DFT results

Calculations on the (100) facet of MgNb2S4 (space group Pnnm, No. 58) (t_film = 14.3 Å) with hybrid DFT (HSE06) (remark: doubtful: the run may have ended in a false, metastable or unconverged electronic or spin state) yield an ionization potential of 4.71 eV.